First-principles data

formula & space group & case & method & remark & result \\
\hline
Sr8Ca8Y7BeRu8O48 & P1 & - & r2SCAN meta-GGA & - & bulk modulus B 138 GPa \\
YbNiInGa & Pnma & - & r2SCAN meta-GGA & - & bulk modulus B 77 GPa \\
CuV2O5 & P-1 & - & r2SCANh & the magnetic order is undecided & max. atomic moment 0.74 μ_B; Js 0.13 T \\
Mg15PtHf16N32 & P-4m2 & (001) surface & r2SCAN meta-GGA & - & specific surface energy 1.23 J/m^2 \\
SiPoO4 & I41/amd & - & r2SCAN meta-GGA & - & formation energy -2.02 eV/atom \\
Hf3Co4Sb3 & P3m1 & - & r2SCAN meta-GGA & - & G 82 GPa; modulus of elasticity in tension 209 GPa \\
LiIrAl2 & Fm-3m & - & r2SCAN meta-GGA & - & net spin moment 0.00 μB/atom \\
CsZnPH4Br4 & P21/c & - & r2SCAN meta-GGA & - & volumetric mass density 3.40 g/cm^3; formation energy with respect to competing phases -12 meV per atom; cohesive energy of the solid 2.65 eV/atom \\
K15CuSi16O16N16 & P1 & - & r2SCAN meta-GGA & - & bulk modulus B 100 GPa \\
LiAgIn2Se4 & P2/m & - & r2SCAN+rVV10 & - & net spin moment 0.00 μB/atom \\
Ag4Zn7Al4GeTe16 & P-4 & - & HSEsol & - & net spin moment 0.00 μB/atom \\
ordered BeSe0.25S0.75 & Pmn21 & - & HSE06 hybrid DFT & - & calculated bandgap 4.46 eV \\
Cs2BaHf2O6 & I4/mmm & - & r2SCAN meta-GGA & - & V/N 19.0 Å³ per atom \\
BaMgSe2 & Pnma & - & r2SCAN+rVV10 & - & bulk modulus B 39 GPa \\
Li3Zn4VS8 & P-4 & - & r2SCAN meta-GGA & - & V/N 19.9 Å³ per atom \\
Hf3BN (0001) surface & R-3m & - & r2SCAN meta-GGA & - & specific surface energy 2.20 J/m^2 \\
NiV2O6 & Pmma & - & r2SCAN+U & - & volumetric mass density 3.63 g/cm^3; formation energy with respect to competing phases 29 meV per atom \\
ordered CoGe0.25Si1.75 & Fd-3m & - & r2SCAN meta-GGA & - & V/N 12.7 Å³ per atom \\
TlScTe2 & R-3m & - & HSE06 hybrid DFT & - & calculated smallest valence-to-conduction band separation at the same k-point 1.10 eV; calculated band gap with SOC 0.38 eV \\
ScTiN2 & R-3m & neutral N vacancy & r2SCAN with the RPA's correction & - & nitrogen vacancy energy E_vac with the random-phase approximation (RPA) correction 3.73 eV \\
ordered Sb2Te0.5Se2.5 & C2/m & - & r2SCAN+rVV10 & - & formation energy -0.23 eV/atom \\
Nb3IrB4 & Pmmm & - & DFT-LDA & - & bulk modulus B 308 GPa \\
Ti4Cd2C3 & P-3m1 & - & r2SCAN meta-GGA & - & net spin moment 0.00 μB/atom \\
W12Po2Se11S11 & P31m & - & HSE06 hybrid DFT & - & calculated bandgap 0.58 eV \\
BiInTeO6 & P312 & - & r2SCAN+rVV10 & - & V/N 13.7 Å³ per atom \\
NiPt3Si4 & Pmn21 & - & r2SCAN meta-GGA & - & net spin moment 0.00 μB/atom \\
NaSbS2 & R-3 & - & HSE06 hybrid DFT & - & net spin moment 0.00 μB/atom \\
CaY6Nb6O18 & R-3 & - & r2SCAN meta-GGA & - & V/N 14.2 Å³ per atom \\
CaGe4O9 (02-21) surface & P321 & - & r2SCAN meta-GGA & - & specific surface energy 1.09 J/m^2 \\
BaCu2Te2 & Pnma & (210) surface & r2SCAN+rVV10 & - & specific surface energy 0.59 J/m^2 \\
ordered Ge0.75Si0.25O2 & P21/c & - & r2SCAN meta-GGA & - & G 164 GPa; modulus of elasticity in tension 408 GPa \\
KCu32Ag6 & P-3m1 & - & r2SCAN meta-GGA & - & V/N 14.2 Å³ per atom \\